First-principles data

Q: What does r2SCAN+D4 give for orthorhombic BiI2Cl in Immm?
A: The mean electron effective mass is 0.25 electron masses.

Task: estimate the DFT (r2SCAN) result for monoclinic AgHg2AsBr2 in P21.
Answer: mean electron effective mass 0.16 electron masses